Simulation summary

Calculations on gaseous CuF(hfac)⁺ (triplet, cation of: fluoro(hexafluoroacetylacetonato)copper) with ωB97X-D3(BJ) (remark: a ground state's spin is unsure) yield a Cu–F interatomic distance (central atom to ligand) of 1.709 Å, a shortest Cu–O bond length (central atom to ligand) of 1.937 Å, a largest Cu–O separation between centre and ligand of 2.012 Å, a smallest F–Cu–O bond angle of 105 degrees, a maximum F–Cu–O valence angle of 164 degrees and an angle between two Cu–O bonds of 90 degrees.